{"compound": "Ba₂TiSnO₆", "space_group": "P4/mmm", "system": "(110) plane strained biaxially by +3%, remaining dimensions unchanged", "method": "rigid-ion Morse (force field)", "elastic strain energy [meV per atom]": 24.23, "average in-plane stress (σ_xx + σ_yy)/2 (tensile > 0) [GPa]": 8.872}
{"compound": "BiSb₃SeTe₅", "space_group": "R3m", "system": "+3% strain along the [1-100] axis, no transverse cell relaxation", "method": "PBE+D3(BJ)", "elastic strain energy [meV per atom]": 6.611, "σ (uniaxial, tension positive) [GPa]": 2.207}
{"compound": "SrCu₂O₂", "space_group": "I4₁/amd", "system": "-1% (110) biaxial strain", "method": "rigid-ion Morse (force field)", "remark": "doubtful: it relaxed to a cell whose proportions differ from the given one's by over 8%", "elastic strain energy [meV per atom]": 1.135, "average in-plane stress (σ_xx + σ_yy)/2 (tensile > 0) [GPa]": -1.334}
{"compound": "Sn2GeSi3N8", "space_group": "Pm", "system": "-1% biaxial strain in the (001) plane", "method": "SevenNet-l3i5 (machine-learned potential)", "elastic strain energy [meV per atom]": 2.245, "average in-plane stress (σ_xx + σ_yy)/2 (tensile > 0) [GPa]": -2.786}
{"compound": "ordered In₀.₂₅Ga₀.₇₅P", "space_group": "R3m", "system": "+2.4% (11-20) biaxial strain", "method": "PET-OMAD-S (machine-learned potential)", "elastic strain energy [meV per atom]": 11.38, "average in-plane stress (σ_xx + σ_yy)/2 (tensile > 0) [GPa]": 3.487}
{"compound": "4H-ZnS", "system": "-1.5% (0001) biaxial strain", "method": "PET-MAD-S 1.6+D3(BJ) (machine-learned potential)", "elastic strain energy [meV per atom]": 4.300, "average in-plane stress (σ_xx + σ_yy)/2 (tensile > 0) [GPa]": -2.431}
{"compound": "wurtzite GaAs", "space_group": "P6₃mc", "system": "(0001) plane strained biaxially by +1.5%, remaining dimensions unchanged", "method": "PET-OMAD-S (machine-learned potential)", "elastic strain energy [meV per atom]": 5.085, "average in-plane stress (σ_xx + σ_yy)/2 (tensile > 0) [GPa]": 2.281}
{"compound": "MgSn₅O₆", "space_group": "Cm", "system": "+1.6% [010] uniaxial strain", "method": "CHGNet 0.3.0 (machine-learned potential)", "elastic strain energy [meV per atom]": 1.375, "σ (uniaxial, tension positive) [GPa]": 1.380}
{"compound": "Si₅C₃", "space_group": "P-43m", "system": "(001) plane strained biaxially by +3%, remaining dimensions unchanged", "method": "PET-OMat-S (machine-learned potential)", "elastic strain energy [meV per atom]": 25.80, "average in-plane stress (σ_xx + σ_yy)/2 (tensile > 0) [GPa]": 10.14}
{"compound": "ordered MoS₀.₅Se₁.₅", "system": "2D slab, uniaxial strain of +3.2% parallel to the shortest primitive vector", "method": "DFT (PBEsol)", "elastic strain energy [meV per atom]": 10.06, "2D uniaxial stress σ (positive in tension) [N/m]": 3.282}
{"compound": "ordered BaZr₀.₅Ti₀.₅O₃", "space_group": "Fm-3m", "system": "+4.5% (001) biaxial strain", "method": "rigid-ion Morse (force field)", "elastic strain energy [meV per atom]": 40.05, "average in-plane stress (σ_xx + σ_yy)/2 (tensile > 0) [GPa]": 9.524}
{"compound": "ZrTe5", "system": "sheet, +1.6% biaxial strain in its plane", "method": "DFT (PBEsol)", "elastic strain energy [meV per atom]": 4.740, "mean in-plane 2D stress (positive = tensile) [N/m]": 1.097}
{"compound": "AlB₂N₂P", "space_group": "Imm2", "system": "-3.6% (001) biaxial strain", "method": "SevenNet-l3i5 (machine-learned potential)", "remark": "doubtful: it relaxed to a cell whose proportions differ from the given one's by over 8%", "elastic strain energy [meV per atom]": 22.28, "average in-plane stress (σ_xx + σ_yy)/2 (tensile > 0) [GPa]": -7.344}
{"compound": "Cs3ZnCl5", "space_group": "I4/mcm", "system": "+1% uniaxial strain along [100]", "method": "DFT (PBEsol)", "elastic strain energy [meV per atom]": 0.091, "σ (uniaxial, tension positive) [GPa]": 0.128}
{"compound": "Sc₂GeSiO₇", "space_group": "Cm", "system": "+0.8% (001) biaxial strain", "method": "rigid-ion Morse (force field)", "elastic strain energy [meV per atom]": 0.973, "average in-plane stress (σ_xx + σ_yy)/2 (tensile > 0) [GPa]": 1.603}
{"compound": "ordered PbS₀.₅Se₀.₅", "space_group": "P4/nmm", "system": "-0.8% [001] uniaxial strain", "method": "DFT (PBEsol)", "remark": "doubtful", "elastic strain energy [meV per atom]": 0.847}
{"compound": "FePt2Ni", "space_group": "Cmmm", "system": "+2% biaxial strain in the (001) plane, other dimensions held", "method": "DFT (PBEsol)", "remark": "doubtful", "elastic strain energy [meV per atom]": 16.93}
{"compound": "Ba2MnVO6", "space_group": "Pmm2", "system": "-3% biaxial strain in the (001) plane", "method": "DFT (PBEsol)", "remark": "doubtful", "elastic strain energy [meV per atom]": 20.45}
{"compound": "MgCdSTe", "space_group": "P3m1", "system": "+2% biaxial strain in the (0001) plane", "method": "DFT (PBE)", "elastic strain energy [meV per atom]": 4.694, "average in-plane stress (σ_xx + σ_yy)/2 (tensile > 0) [GPa]": 1.325}
{"compound": "Cr₃FeO₆", "space_group": "R3", "system": "-2% (0001) biaxial strain", "method": "rigid-ion Morse (force field)", "elastic strain energy [meV per atom]": 9.995, "average in-plane stress (σ_xx + σ_yy)/2 (tensile > 0) [GPa]": -8.437}
{"compound": "Br2Cl3F3", "space_group": "Cm", "system": "-1.2% uniaxial strain along [010]", "method": "PET-MAD-S 1.6+D3(BJ) (machine-learned potential)", "elastic strain energy [meV per atom]": 0.181, "σ (uniaxial, tension positive) [GPa]": -0.233}
{"compound": "MgHgS2", "space_group": "R3m", "system": "-3.6% biaxial strain in the (0001) plane, other dimensions held", "method": "DFT (LDA)", "elastic strain energy [meV per atom]": 30.73, "average in-plane stress (σ_xx + σ_yy)/2 (tensile > 0) [GPa]": -6.137}
{"compound": "orthorhombic tridymite (SiO₂)", "space_group": "C222₁", "system": "-0.75% (001) biaxial strain", "method": "non-SCC DFTB (tight binding)", "elastic strain energy [meV per atom]": 0.356, "average in-plane stress (σ_xx + σ_yy)/2 (tensile > 0) [GPa]": -0.547}
{"compound": "berthierite (FeSb₂S₄)", "space_group": "Pnma", "system": "-2.4% strain along the [100] axis, no transverse cell relaxation", "method": "DFT (PBEsol)", "remark": "doubtful", "elastic strain energy [meV per atom]": 3.337, "σ (uniaxial, tension positive) [GPa]": -2.448}
{"compound": "ordered Na₀.₅Li₀.₅NbO₃", "space_group": "R3", "system": "+1.6% (11-20) biaxial strain", "method": "PET-OMAD-S+D3(BJ) (machine-learned potential)", "elastic strain energy [meV per atom]": 3.861, "average in-plane stress (σ_xx + σ_yy)/2 (tensile > 0) [GPa]": 3.413}
{"compound": "CuPt-ordered In₀.₅Ga₀.₅As", "system": "+3.6% (0001) biaxial strain", "method": "DFT (PBEsol)", "elastic strain energy [meV per atom]": 24.15, "average in-plane stress (σ_xx + σ_yy)/2 (tensile > 0) [GPa]": 4.084}
{"compound": "rock-salt AgBr", "system": "-1% (111) biaxial strain", "method": "AM05", "elastic strain energy [meV per atom]": 0.234, "average in-plane stress (σ_xx + σ_yy)/2 (tensile > 0) [GPa]": -0.188}
{"compound": "Cu3Au-type MnNi₃", "system": "-1% [111] uniaxial strain", "method": "MACE-MPA-0 (machine-learned potential)", "elastic strain energy [meV per atom]": 1.117, "σ (uniaxial, tension positive) [GPa]": -3.140}
{"compound": "CrTiNbN₃", "space_group": "P-3m1", "system": "+1.2% [0001] uniaxial strain", "method": "DFT (PBEsol)", "remark": "doubtful", "elastic strain energy [meV per atom]": 0.981}
{"compound": "KPtS₆I", "space_group": "P312", "system": "-1.5% (10-10) biaxial strain", "method": "MACE-MPA-0 (machine-learned potential)", "elastic strain energy [meV per atom]": 1.154, "average in-plane stress (σ_xx + σ_yy)/2 (tensile > 0) [GPa]": -0.407}
{"compound": "Ni3Sn2Sb2", "space_group": "Cm", "system": "-1.6% biaxial strain in the (001) plane", "method": "PET-OMat-S (machine-learned potential)", "elastic strain energy [meV per atom]": 4.425, "average in-plane stress (σ_xx + σ_yy)/2 (tensile > 0) [GPa]": -2.456}
{"compound": "Hf₂NbO₆", "space_group": "P-3m1", "system": "(0001) plane strained biaxially by +3%, remaining dimensions unchanged", "method": "MACE-MPA-0 (machine-learned potential)", "elastic strain energy [meV per atom]": 32.21, "average in-plane stress (σ_xx + σ_yy)/2 (tensile > 0) [GPa]": 14.49}